Simulation summary

Formula & Symmetry & Functional & Remark & Result \\
\hline
cubic BaO(100)/cubic GaAs(100) interface, coincidence cell 2 & - & r2SCAN+rVV10 & - & work of interfacial separation 1.19 J m-2; shortest distance across the interface 1.91 Å; dipole potential step across the interface -2.77 eV \\
cubic LuPd(100) on cubic CaO(100) & - & r2SCAN+rVV10 with HSE06 band edges & this method failed a lab check: a barrier's change between two metals on one substrate & n-type barrier height 0.114 eV; p-type barrier height 5.20 eV \\
cubic Si(111)/monoclinic NiPS3(001) heterojunction & - & r2SCAN+rVV10 with HSE06 band edges & - & VBO (film − the substrate) 1.03 eV; CBO (film − the substrate) -0.847 eV \\
NaCdAlF6 & Pnma & DD-r2SCANH with spin-orbit coupling & - & Eg^dir − Eg (DD-r2SCANH) 0.04 eV \\